Computed values

1. SiO2-covered Si(111), O atom (bonded to 1 H at 0.96 Å and 1 Si at 1.62 Å with an angle of 118°; 4.5 Å into the amorphous SiO2 from the interface) in a stack: PBEsol ΔSCF on HSE06 geometries (remark: atoms' shifts narrowly missed their lab check; one small model of the interface) O 1s chemical shift from the average binding energy in the bulk-like region of the amorphous SiO2 0.36 eV, O 1s binding-energy shift in the initial-state approximation, referenced to the mean line inside the amorphous SiO2 layer 0.03 eV, electronic relaxation contribution to the O 1s BE shift from the average over interior oxygen atoms of the amorphous SiO2 0.33 eV
2. amorphous In-Ga-Zn oxide (In:Ga:Zn = 3:1:1), random atom, defect-free: HSE06 ΔSCF on r2SCAN geometries (remark: not checked against measurements; a learned potential made the glass) mean O 1s core-level binding-energy shift over the 5 sites bonded to 3 In (relative to the O mean in the defect-free film) -0.43 eV, mean core-level binding-energy shift ΔE_B of O 1s (7 sites bonded to 3 In and 1 Ga, zero at the O average of the defect-free film) 0.30 eV, mean O 1s core-level binding-energy shift over the 4 sites bonded to 4 In (relative to the O mean in the defect-free film) -0.04 eV, Zn 2p core-level shift (CLS) averaged over 8 sites and referenced to the mean Zn binding energy in the defect-free film -0.10 eV, Zn 2p core-level binding energy shift relative to the Zn average in the defect-free film (minimum over 8 sites) -0.33 eV, Zn 2p core-level binding energy shift relative to the Zn average in the defect-free film (maximum over 8 sites) 0.11 eV
3. a-InGaZnO4, O atom (neighbours Zn at 1.84 Å (which has 3 O), Zn at 1.97 Å (5 O), In at 2.08 Å (5 O); 2.98 Å from the defect) at an O vacancy holding one H (charge +1; as H on metal; the missing O was bonded to 2 In, 1 Ga and 1 Zn; nearest metals Ga at 1.7 Å, In at 2.4 Å, Zn at 2.6 Å, In at 2.8 Å and Zn at 3.2 Å): HSE06 ΔSCF on r2SCAN geometries (remark: not checked against measurements; a learned potential made the glass; without the cell's charged background, about 0.2 eV higher per unit of positive charge) ΔBE(O 1s) relative to the O mean in the defect-free film -0.41 eV
4. wurtzite ZnO (space group P63mc), Mg on Zn's site next to Na on Zn's site, charge -1, atom: O with 1 Mg at 1.91 Å, 2 Zn at 1.91 Å and 1 Na at 2.18 Å, 1.9 Å from the defect: r2SCAN ΔSCF (remark: such values missed their lab check) O 1s core-level binding energy shift from the defect-free crystal -1.22 eV, initial-state contribution to the O 1s core-level shift relative to the perfect crystal -1.56 eV, final-state relaxation contribution to the O 1s BE shift from the perfect-lattice value 0.34 eV
5. amorphous multicomponent oxide with In, Ga and Zn cations in a mole ratio of 1:3:2, O atom (neighbours Ga at 1.84 Å (which has 4 O), Zn at 1.90 Å (3 O), Zn at 2.13 Å (4 O), In at 2.37 Å (6 O); 3.01 Å from the defect) at an O vacancy (charge +2; the missing O was bonded to 1 In, 1 Ga and 1 Zn; nearest metals Zn at 2.4 Å, In at 2.9 Å, Ga at 3.2 Å, Ga at 3.3 Å and Ga at 3.4 Å): HSE06 ΔSCF on r2SCAN geometries (remark: not checked against measurements; a learned potential made the glass; without the cell's charged background, about 0.2 eV higher per unit of positive charge) ΔBE(O 1s) relative to the O mean in the defect-free film 0.81 eV
6. bare Ru(0001) surface, O atom (in ClMoO; bonded to Mo, and to Ru of the surface) of reacted MoOCl4 (split into ClMoO (on Ru) and 3 × Cl (on Ru)), 0.99 nm⁻² coverage: RPBE ΔSCF on r2SCAN+rVV10 geometries (remark: not checked against measurements; other products may be lower) O 1s XPS chemical shift referenced to O bonded to Mo in the free MoOCl4 molecule after addition of the adsorbate-free surface's work function -4.22 eV
7. bare Mo(110) surface, O atom (in CH3OS; bonded to S, and to Mo of the surface) of reacted MeSO3H (split into CH3OS (on Mo), O (on Mo) and OH (on Mo)), 0.89 nm⁻² coverage: RPBE ΔSCF on r2SCAN+rVV10 geometries (remark: not checked against measurements; other products may be lower) core-level O 1s binding-energy shift (relative to O bonded to S in gaseous MeSO3H, after adding the adsorbate-free surface's work function) -3.32 eV
8. amorphous In-Ga oxide (In:Ga = 3:1), O atom (of a hydroxyl; neighbours In at 2.10 Å (which has 5 O), In at 2.24 Å (6 O); H at 0.982 Å; 0.98 Å from the defect) at interstitial H (charge -1; as a hydroxyl; nearest metals In at 2.5 Å, In at 2.5 Å, In at 2.8 Å, In at 3.0 Å and In at 3.1 Å): LAK ΔSCF on r2SCAN geometries (remark: a learned potential made the glass; it may ionize in a larger cell; metals trap two of the electrons, and in HSE06 such forms are almost never as stable as charge +1; includes a lasting rearrangement of the glass; without the cell's charged background, about 0.2 eV higher per unit of positive charge) ΔBE(O 1s) relative to the O mean in the defect-free film 0.66 eV